SnTiSr₂O₆ (space group Fm3̄m), under biaxial strain of -2% in the (001) plane; PBEsol; crystal density 5.939 g/cc; mean nearest-neighbour distance 2.097 angstrom; shortest center-to-vertex distance in the Sn coordination polyhedron 1.994 angstrom; longest Sn–X distance (X = first-shell neighbor) 2.055 angstrom; strain perpendicular to the (001) plane 1.277 %